* YScZr6Cu4 (space group I4mm): HSE mean atomic volume 20 Å³/atom
* magnesium beryllium cadmium telluride (MgBeCd$_{2}$Te$_{4}$) (space group P3m1, #156): GGA-PBEsol ρ$_{calc}$ 5.156 g/cm3, mean nearest-neighbour (NN) spacing 2.664 Å, a 4.407 Å, unit-cell parameter c 14.71 Å, ⟨d$_{NN}$⟩ (Cd site, 4-fold coordination) 2.775 Å
* CaSeO3 (space group P21/c): r2SCANh calculated VBM–CBM gap 5.6 eV
* Ga$_{6}$As$_{3}$P$_{2}$Sb (space group Cm, #8): TASK threshold energy for strong absorption (10 per micrometer) 2.050 eV, R at 589 nm 36.74 %, refractive index at 589 nm 4.006, k at 589 nm 0.520, refractive index at 193 nm 1.673, k at 193 nm 2.780
* La-Co-Ga compound La$_{2}$CoGa$_{8}$ (space group P4/mmm, #123), on the lattice of Lu2CoGa8: r²SCAN mean density of states in a window of roughly ±0.4 eV centred on E$_{F}$ 0.327 states/eV per atom
* In$_{2}$AlGa$_{2}$P$_{4}$As (space group Cm, #8), -1.2% uniaxial strain along [100]: PET-OMat-S (machine-learned potential) mean atomic volume 23 Å³/atom
* Pb$_{2}$SnSi$_{3}$C$_{6}$ (space group P1, #1): SevenNet-l3i5 (machine-learned potential) Voigt–Reuss–Hill shear modulus 33.82 GPa, Young's modulus E in the Hill approximation 91.56 GPa, polycrystalline Poisson's ratio ν (Hill average) 0.354, polycrystalline longitudinal elastic wave velocity v$_{l}$ 4.788 km/s, transverse wave speed c$_{T}$ in a polycrystalline solid 2.278 km/s, Debye temperature derived from elastic moduli 311.9 K
* Mn-Co-Al compound MnCo$_{2}$Al (space group Fm-3m, #225), -1.5% biaxial strain in the (001) plane: PBEsol+SOC mean density of states in a window of roughly ±0.2 eV centred on E$_{F}$ 0.528 states/eV per atom, largest local magnetic moment (spin contribution) 2.580 μB, largest single-atom μ$_{orb}$ (magnitude) 0.015 μB
* HfCuSi2 (space group P4/nmm): GGA-PBEsol mean density of states in a window of roughly ±0.2 eV centred on E$_{F}$ 0.394 states/eV per atom, Voigt–Reuss–Hill shear modulus 97.03 GPa, Young's modulus E in the Hill approximation 238.5 GPa, C$_{11}$ 255.5 GPa, C$_{12}$ 106.2 GPa, C$_{13}$ 99.10 GPa
* Be3PbS4 (space group P-43m): PBEsol+D3(BJ) frequency of the lowest Γ-point optical mode (negative values denote imaginary frequencies) 85.41 cm-1
* SrLa$_{2}$S$_{2}$F$_{4}$ (space group I4/mmm, #139): AM05 (remark: doubtful: it includes the strain energy of another functional's geometry) E$_{f}$ -3.3 eV/atom
* Ba2BiCl (space group R-3m): DD-RSH-CAM calculated VBM–CBM gap 1.5 eV
* C$_{4}$H$_{2}$N$_{2}$Te$_{4}$ (space group P2$_{1}$/c, #14), at 4.5 GPa: r2SCAN-L mean density of states in a window of roughly ±0.4 eV centred on E$_{F}$ 0.317 states/eV per atom
* C$_{16}$H$_{6}$Cl$_{2}$N$_{4}$ (space group P2$_{1}$/c, #14), at 2 GPa: r2SCAN+D3(BJ) frequency of the lowest Γ-point optical mode (negative values denote imaginary frequencies) 23.97 cm-1
* yttrium manganese iron silicide (YMnFeSi$_{2}$) (space group F222, #22), I-4m2 order: optPBE-vdW mean density of states in a window of roughly ±0.4 eV centred on E$_{F}$ 0.653 states/eV per atom, DOS spin polarization near E$_{F}$ -28.67 %, largest local magnetic moment (spin contribution) 2.078 μB
* Yb$_{4}$SiSe$_{3}$ (space group Fmmm, #69): r²SCAN a 8.217 Å, lattice parameter b 8.220 Å, unit-cell parameter c 11.69 Å, ρ$_{calc}$ 8.055 g/cm3, mean nearest-neighbour (NN) spacing 2.898 Å